Calculated properties

| Crystal | System | Method | Remark | net Ir growth per cycle at 100 °C [atoms/nm²] |
|---|---|---|---|---|
| Ir(211) surface under thermal ALD of Ir with Ir(CH2CHCH2)(CO)3, O2 and H2 supplied in turn | doses: 10 Pa for 2 s then 100 Pa for 10 s then 100 Pa for 10 s, with 5 s purges | a mean-field microkinetic model on RPBE//rev-vdW-DF2 (worse than guessing on published processes) | this model missed its lab check; every site acts as a step edge in the model; the precursor already loosens a ligand as it lands; the model has no sink for the precursor's carbon, so any that stays limits growth; self-limited growth; growth that counts as self-limited may still rise with the dose | 2.7 |